Q: What does DFT-r2SCAN give for Cl_O in β-gallium oxide (C2/m, #12) (on the 4i site with 3 Ga neighbours at a mean 1.91 Å)?
A: The nearest-neighbour Cl–Ga distance, charge state +1 is 2.32 Å and the Δr(Cl) from the lattice site, q = +1 is 0.38 Å.